First-principles data

At the transition-state theory on r²SCAN+rVV10 level, the reaction Ru(dmbd)(CO)3 → RuC9H10O3(NH2)* (in which the surface's Si-N bond parts, with what it took from the surface in brackets; Ru(dmbd)(CO)3 = tricarbonyl(2,3-dimethylbutadiene)ruthenium) at a full inhibitor layer of butanal (bound by butanal → C4H8O*; 0.9 per nm²) on amorphous Si$_3$N$_4$, surface groups: 4.3 NH$_2$/nm² + 4.3 NH/nm² (1.16 nm² periodic slab, gas held at 10 Pa) (remark: not checked against measurements; its edge-sharing tetrahedra may be unusually reactive; one patch of a glass that a learned potential made; the slab has a lower form; with estimated vibrations) shows a log10 A (s⁻¹), reaction from the adsorbed state, 250 °C of 11.3 and a decadic logarithm of the rate coefficient in s⁻¹ for reaction out of the adsorbed state at 250 °C of -1.8.
At the transition-state theory on r²SCAN+rVV10 level, the reaction SiMe3(NHSiMe3) → hmds* + H* (by N-H scission, with the H going to the surface's N; SiMe3(NHSiMe3) = hexamethyldisilazane) on bare TiN(100) (1.16 nm² cell, gas at 10 Pa) (remark: this method missed its lab check on sticking probabilities; with estimated vibrations) shows a log10 A (s⁻¹), reaction from the adsorbed state, 250 °C of 11.4 and a decadic logarithm of the rate coefficient in s⁻¹ for reaction out of the adsorbed state at 250 °C of 3.9.
At the transition-state theory on r²SCAN+rVV10 level, the reaction O-[C3H9Si]* + MoO2Cl2 → O-MoOCl2(O[C3H9Si])* at a full inhibitor layer of (dimethylamino)trimethylsilane (bound by SiMe3(NMe2) + H* → SiC3H9* + C2H7N; 2.5 per nm²), less one molecule per cell, on a-HfO$_2$ with a surface OH coverage of 6.7 per nm² (1.19 nm² periodic slab, gas held at 10 Pa) (remark: not checked against measurements; one patch of a glass that a learned potential made; with estimated vibrations) shows a log10 A (s⁻¹), reaction from the adsorbed state, 400 °C of 13.2 and a decadic logarithm of the rate coefficient in s⁻¹ for reaction out of the adsorbed state at 400 °C of -3.2.
At the transition-state theory on r²SCAN+rVV10 level, the reaction O-H* + Mo(PhEt)2 → O-Mo(PhEt)(PhEt·H)* (Mo(PhEt)2 = bis(ethylbenzene)molybdenum) at a full inhibitor layer of butylphosphonic acid (bound by BuPO3H2 + OH* → PC4H10O3* + H2O; 5.4 per nm²) on a-Al$_2$O$_3$ with a surface OH coverage of 7.2 per nm² (1.11 nm² periodic slab, gas held at 10 Pa) (remark: not checked against measurements; a surface atom is drawn up, over an unknown barrier; crowded by its periodic images; from a constrained structure, not a true saddle; one patch of a glass that a learned potential made; the reference layer relaxed to a lower form; the slab has a lower form; with estimated vibrations) shows a log10 A (s⁻¹), reaction from the adsorbed state, 250 °C of 12.2 and a decadic logarithm of the rate coefficient in s⁻¹ for reaction out of the adsorbed state at 250 °C of -142.3.
At the transition-state theory on r²SCAN+rVV10 level, the reaction O-[C3H9Si]* + Ru(acac)3 → O-Ru(acac)2* + [C3H9Si]acac (Ru(acac)3 = tris(acetylacetonato)ruthenium) at a full inhibitor layer of (dimethylamino)trimethylsilane (bound by SiMe3(NMe2) + H* → SiC3H9* + C2H7N; 0.7 per nm²) on methylated amorphous SiO2 (a model of SiOCH), with 2.8 Si-CH3 and 1.4 OH per nm² (1.45 nm² cell, gas at 10 Pa) (remark: not checked against measurements; a higher saddle may lie on the way; crowded by its periodic images; from a constrained structure, not a true saddle; one patch of a glass that a learned potential made; the slab may have a lower form; with estimated vibrations) shows a log10 A (s⁻¹), reaction from the adsorbed state, 250 °C of 10.3 and a decadic logarithm of the rate coefficient in s⁻¹ for reaction out of the adsorbed state at 250 °C of -16.0.
According to transition-state theory on r²SCAN+rVV10, the reaction O-H* + MoCl5 → O-MoCl4* + HCl at a full inhibitor layer of butanethiol (bound by BuSH + OH* → C4H9S* + H2O; 3.0 per nm²), less one molecule per cell, on m-ZrO$_2$(-111) hydroxylated with 4.5 bridging OH nm⁻² (1.33 nm² periodic slab, gas held at 10 Pa) (remark: not checked against measurements; from a constrained structure, not a true saddle; the true top may be higher; with estimated vibrations) has a log10 A (s⁻¹), reaction from the adsorbed state, 400 °C of 13.6 and a decadic logarithm of the rate coefficient in s⁻¹ for reaction out of the adsorbed state at 400 °C of 1.5.
According to transition-state theory on r²SCAN+rVV10, the reaction O-H* + HfCl4 → O-HfCl3* + HCl at a full inhibitor layer of (dimethylamino)trimethylsilane (bound by SiMe3(NMe2) + H* → SiC3H9* + C2H7N; 2.5 per nm²) on a-Si$_2$N$_2$O with NH$_2$, OH and NH surface densities of 1.7, 3.4 and 3.4 nm⁻² (1.18 nm² periodic slab, gas held at 10 Pa) (remark: not checked against measurements; from a constrained structure, not a true saddle; its edge-sharing tetrahedra may be unusually reactive; one patch of a glass that a learned potential made; the slab has a lower form; with estimated vibrations) has a log10 A (s⁻¹), reaction from the adsorbed state, 250 °C of 13.1 and a decadic logarithm of the rate coefficient in s⁻¹ for reaction out of the adsorbed state at 250 °C of -7.9.
According to transition-state theory on r²SCAN+rVV10, the reaction [C5H4N]* + Ru(tmm)(CO)3 → [C5H4N]Ru(tmm)(CO)2* + CO (Ru(tmm)(CO)3 = tricarbonyl(trimethylenemethane)ruthenium) at a full inhibitor layer of pyridine (bound by pyridine → C5H4N* + ½ H2; 4.7 per nm²), less one molecule per cell, on clean tungsten (110) surface (1.48 nm² periodic slab, gas held at 10 Pa) (remark: not checked against measurements; a structure isn't fully relaxed; an upper limit; from a constrained structure, not a true saddle; the true top may be higher; with estimated vibrations) has a log10 A (s⁻¹), reaction from the adsorbed state, 250 °C of 10.4 and a decadic logarithm of the rate coefficient in s⁻¹ for reaction out of the adsorbed state at 250 °C of 0.6.
According to transition-state theory on r²SCAN+rVV10, the reaction Ru(chd)(CO)3 → C9H7O3Ru* + H* (by C-H scission; Ru(chd)(CO)3 = tricarbonyl(1,3-cyclohexadiene)ruthenium) at a full inhibitor layer of 3-hexyne (bound by hexyne → C6H9* + ½ H2; 3.2 per nm²) on clean ruthenium (0001) surface (1.57 nm² periodic slab, gas held at 10 Pa) (remark: not checked against measurements; an unconfirmed saddle; the inhibitors move aside, over an unknown barrier; with estimated vibrations) has a log10 A (s⁻¹), reaction from the adsorbed state, 250 °C of 10.2 and a decadic logarithm of the rate coefficient in s⁻¹ for reaction out of the adsorbed state at 250 °C of -7.2.
According to transition-state theory on r²SCAN+rVV10, the reaction Ru(tmm)(CO)3 → Ru(tmm)(CO)2* + CO* (Ru(tmm)(CO)3 = tricarbonyl(trimethylenemethane)ruthenium) at a full inhibitor layer of butylphosphonic acid (bound by BuPO3H2 → PC4H10O3* + ½ H2; 5.9 per nm²) on clean molybdenum (110) surface (1.54 nm² periodic slab, gas held at 10 Pa) (remark: not checked against measurements; a surface atom is drawn up, over an unknown barrier; from a constrained structure, not a true saddle; its electronic state is in doubt; the inhibitors move aside, over an unknown barrier; with estimated vibrations) has a log10 A (s⁻¹), reaction from the adsorbed state, 250 °C of 10.8 and a decadic logarithm of the rate coefficient in s⁻¹ for reaction out of the adsorbed state at 250 °C of -83.3.
According to transition-state theory on r²SCAN+rVV10, the reaction RuCpEt(CO)2 → Ru(C5H5)Et(CO)* + CO (RuCpEt(CO)2 = dicarbonyl(cyclopentadienyl)(ethyl)ruthenium) on Cu2O(100) with 5.6 bridging OH per nm² (a model of copper's native oxide) (1.43 nm² cell, gas at 10 Pa) (remark: this method missed its lab check on sticking probabilities; a lower path may exist; with estimated vibrations) has a log10 A (s⁻¹), reaction from the adsorbed state, 250 °C of 12.0 and a decadic logarithm of the rate coefficient in s⁻¹ for reaction out of the adsorbed state at 250 °C of -4.5.
At the transition-state theory on r²SCAN+rVV10 level, the reaction Si-H* + Hf(MeCp)2Me2 → Si-Me* + HfH(MeCp)2Me (Hf(MeCp)2Me2 = dimethylbis(methylcyclopentadienyl)hafnium) on H-terminated Si(100)-(2×1), one H per surface dimer atom (1.18 nm² periodic slab, gas held at 10 Pa) (remark: this method missed its lab check on sticking probabilities; crowded by its periodic images; with estimated vibrations) shows a log10 A (s⁻¹), reaction from the adsorbed state, 250 °C of 11.4 and a decadic logarithm of the rate coefficient in s⁻¹ for reaction out of the adsorbed state at 250 °C of -0.1.